antiperovskite SnBa$_{3}$O, P-on-O substitution (PO), 1 out of 8
functional: r²SCAN
remark: doubtful
substitution energy: 4.56 eV

Sr5Ca2 (space group C2/c), (001) surface, 15.9 Å film
functional: r²SCAN
calculated band gap: 0.00 eV